First-principles data

Within r2SCAN+U, ScNiCaO4 (No. 62) is found to have a net magnetic moment of 0.0 μB/atom.
Within r2SCAN+rVV10, KSbN2 (No. 122) is found to have a bulk modulus of 69 GPa.